Simulation summary

* a single Rh adatom at an A step (with a square microfacet) of Hf(0001): RPBE (remark: the same calculation in r2SCAN+rVV10 missed its lab check on metal adatoms; the slab's magnetism may be an artefact) atomic adsorption energy at the ascending step edge, relative to the free atom (negative if bound) -6.852 eV
* single palladium adatom at an A-type step, with its square microfacet, on Os(0001): GGA-PBEsol (remark: the same calculation in r2SCAN+rVV10 missed its lab check on metal adatoms) atomic adsorption energy at the ascending step edge, relative to the free atom (negative if bound) -5.410 eV
* single nickel adatom at an A-type step, with its square microfacet, on Re(0001): RPBE (remark: the same calculation in r2SCAN+rVV10 missed its lab check on metal adatoms) atomic adsorption energy at the ascending step edge, relative to the free atom (negative if bound) -4.752 eV
* single hafnium adatom at an A-type step, with its square microfacet, on Pd(111): RPBE (remark: the same calculation in r2SCAN+rVV10 missed its lab check on metal adatoms; the adatom is metastable, as it's lower once it enters or rearranges the surface; the slab's magnetism may be an artefact) atomic adsorption energy at the ascending step edge, relative to the free atom (negative if bound) -8.044 eV
* individual Ir adatom at the Mg(0001) B-step with triangular microfacets: GGA-PBEsol (remark: the same calculation in r2SCAN+rVV10 missed its lab check on metal adatoms; the adatom is metastable, as it's lower once it enters or rearranges the surface) atomic adsorption energy at the ascending step edge, relative to the free atom (negative if bound) -7.468 eV
* stepped Al(100) surface with a single Pd adatom at a close-packed step: RPBE (remark: the same calculation in r2SCAN+rVV10 missed its lab check on metal adatoms) atomic adsorption energy at the ascending step edge, relative to the free atom (negative if bound) -4.452 eV
* a single Ir adatom at a B step (with a triangular microfacet) of Pt(111): RPBE (remark: the same calculation in r2SCAN+rVV10 missed its lab check on metal adatoms; the program warned about an electronic state; functionals disagree on its spin) atomic adsorption energy at the ascending step edge, relative to the free atom (negative if bound) -4.956 eV
* lone Ru adatom at a B step of Ru(0001) whose edge carries Ta in every third site, the step having a triangular microfacet: r²SCAN+rVV10 (remark: this method missed its lab check on metal adatoms; the program warned about an electronic state; the slab's magnetism may be an artefact; the added element's arrangement is assumed) atomic adsorption energy at the ascending step edge, relative to the free atom (negative if bound) -5.885 eV
* stepped Au(100) surface with a single Ni adatom at a close-packed step: RPBE (remark: the same calculation in r2SCAN+rVV10 missed its lab check on metal adatoms) atomic adsorption energy at the ascending step edge, relative to the free atom (negative if bound) -3.109 eV